{"formula": "CsLiSO4", "sg": "Pnma", "xc": "r2SCAN shifted to the HSE06 gap", "long-wavelength limit of the optical refractive index n∞": 1.56, "high-frequency dielectric constant ε∞": 2.43, "n at 589 nm": 1.57, "birefringence Δn at long wavelengths": 0.008, "Δn at 589 nm": 0.009, "Vd": 79}
{"formula": "PdAg₂Rb₃Cl₉", "sg": "P3̄m1", "xc": "r2SCAN+rVV10", "CIELAB lightness L*": 62, "CIELAB a*": 2, "b* value": 32, "C*": 32}
{"formula": "AsTeSe₃", "sg": "P2₁/m", "xc": "r2SCAN+rVV10", "elastic constant C44 [GPa]": 19.5, "elastic constant C55 [GPa]": 4.9, "elastic constant C66 [GPa]": 12.6, "elastic constant C15 [GPa]": -0.6, "elastic constant C25 [GPa]": 1.4, "elastic constant C35 [GPa]": 0.4}
{"formula": "K2TaO3F", "sg": "I4mm", "xc": "r²SCAN", "average Bader volume of K [Å3]": 18.6, "average Bader volume of Ta [Å3]": 9.2, "average Bader volume of O [Å3]": 14.8, "average Bader volume of F [Å3]": 15.8}
{"formula": "TaNiSr₂O₆", "sg": "I4/m", "xc": "r2SCAN+U", "formation energy from the elements [eV/atom]": -2.79}
{"formula": "FeMn₃W₂", "sg": "R3̄m", "xc": "r²SCAN", "tungsten 5d density of states at the Fermi energy per eV per tungsten atom": 0.67, "manganese 3d density of states at the Fermi energy per eV per manganese atom": 0.68, "iron 3d density of states at the Fermi energy per eV per iron atom": 0.60}
{"formula": "IrTa₄C₂", "sg": "Cmcm", "xc": "r²SCAN", "average Bader volume of Ta [Å3]": 12.9, "average Bader volume of Ir [Å3]": 22.3, "average Bader volume of C [Å3]": 11.7}
{"formula": "C₃H₄LiN₇O", "sg": "P1̄", "xc": "r2SCAN+rVV10", "shortest O–H distance [Å]": 1.00, "shortest C–H distance [Å]": 1.08, "shortest C–N distance [Å]": 1.31, "minimum N–N interatomic distance [Å]": 1.31, "shortest Li–O distance [Å]": 1.96}